When CH4 (I-43m, #217) (at 0.5 GPa) is calculated with r2SCANh, the calculated bandgap energy is 9.4 eV.

When ordered WS0.5Te0.75Se0.75 (Pm, #6) is calculated with HSE06, the calculated bandgap energy is 1.2 eV.

We ran LDA on PtIrRuMo3 (Amm2, #38) (+2.4% uniaxial strain along [001], other dimensions held) and found that its calculated bandgap energy is 0.0 eV.

When Fe3TiHfAs2 (R3m, #160) is calculated with HSE06, the calculated bandgap energy is 1.5 eV.